DFT results

Crystal	Space group	Functional	Electrons per atom (filled shells, As 4p)	Band centre from the valence band top (filled shells, As 4p) [eV]	Electrons per atom (filled shells, H 1s)	Band centre from the valence band top (filled shells, H 1s) [eV]
ZnRb2AsH	P21/m	r2SCAN+rVV10	4.7	-0.86	1.6	-3.48